Compound & Space group & Case & Functional & Remark & Result \\
\hline
amorphous SiO$_2$ surface with 1.4 free OH/nm² & - & etch step (*O)3Si(OH) + HCl(g) → (*O)2SiCl(OH) + *OH (HCl breaking the Si-O back bond), at the Si that starts bonded to O at 1.62, O at 1.64, O at 1.64 and O at 1.66 Å, whose 1.66 Å bond breaks, 1.45 nm² cell & r²SCAN+rVV10 & one patch of a glass that a learned potential made; one site of one small amorphous model; the surface is metastable, as it has a lower form & zero-point energy term in the adsorption energy of the pre-reaction complex 0.06 eV \\
isolated neutral Pd–Ir atom pair & - & lowest electronic state found, spin-unrestricted & scalar-relativistic r²SCAN & - & N↑ − N↓ at 1.5 Å separation 3; N↑ − N↓ at 1.6 Å separation 3; N↑ − N↓ at 1.8 Å separation 3; N↑ − N↓ at 2 Å separation 3; N↑ − N↓ at 2.2 Å separation 3 \\
SiBCN glass (H atomic fraction 8%, model stoichiometry Si$_{28}$B$_{24}$N$_{54}$C$_8$H$_{10}$) & - & one CO2 molecule, at one cell's lowest site, centred 2.62 Å from the nearest atom of the undisturbed glass, closest contact O to H 2.07 Å & r²SCAN on r²SCAN+rVV10 geometries & not checked against measurements; the glass is a bond-switching model; for the intact gas, which may also react with the glass & incorporation energy relative to the isolated gas species (negative if bound) 0.09 eV \\
amorphous In-Ga-Zn-O (In:Ga:Zn = 1:1:2) & - & In atom (bonded to 6 O; to 5 O without the defect; 2.60 Å from the defect) at an O vacancy holding one H (charge +1; as H on metal; the missing O was bonded to 2 In and 2 Zn; nearest metals In at 1.9 Å, Zn at 2.5 Å, In at 2.6 Å, Zn at 3.0 Å and Zn at 3.4 Å) & HSE06 on r²SCAN geometries & such values missed their lab check, which had only other elements; a learned potential made the glass & quadrupole coupling constant C_Q of ¹¹⁵In -238 MHz \\
a-InGaZnO$_4$ (cooling rate 270 K/ps) & - & O atom (bonded to 1 In and 3 Ga; 3.99 Å from the defect) at interstitial H (charge -1; as H on metal; nearest metals Ga at 1.7 Å, In at 2.3 Å, Ga at 2.5 Å, Ga at 2.6 Å and Zn at 3.1 Å) & HSE06 on r²SCAN geometries & such values missed their lab check; a learned potential made the glass; usually not the lowest form at this charge & NQCC C_Q for ¹⁷O -1.35 MHz \\
IrAl & Pm-3m & free-standing 4.02 nm thick (110) film, 19 atomic layers, 300 K, current along [001] & PBEsol + non-self-consistent spin-orbit coupling on rescaled r²SCAN geometries & not checked against measurements & ballistic conductance per unit width at E − E$_F$ = -0.2 eV 20.3 G₀/nm; ballistic conductance per unit width at E − E$_F$ = -0.1 eV 19.6 G₀/nm; ballistic conductance per unit width at E − E$_F$ = +0.1 eV 20.1 G₀/nm; ballistic conductance per unit width at E − E$_F$ = +0.2 eV 23.8 G₀/nm \\
(101) facet of anatase TiO$_2$, fluorinated with 10.3 F per nm² & - & reaction Ti(CH3)3* + F* + Al(CH3)3(g) → Ti(CH3)4* + AlF(CH3)2(g) at a top Ti atom (originally bonded to 4 O and 2 F), 1.16 nm² cell & r²SCAN+rVV10 & not checked against measurements; a state may be metastable & reaction energy of the ligand's uptake 0.41 eV \\
O-covered Mo(110) (0.50 ML, threefold sites, 2×1) & - & surface Mo atom (bonded to O and 10 Mo, and to N of the adsorbate; 1.1 Å below the adsorbate-free surface's top heavy atom) beside reacted SiH3(NMe2) (split into C2H8NSi (on Mo and O) and H (on Mo)), coverage 0.89 per nm² & PBEsol ΔSCF on r²SCAN+rVV10 geometries & its lab check passed, but had no case like this; other products may be lower & binding energy of the Mo 3d5/2 photoemission line (zero at the Fermi level, calibrated using one measured line) 227.88 eV; Mo 3d5/2 relative binding energy (substrate line set to zero) -0.02 eV \\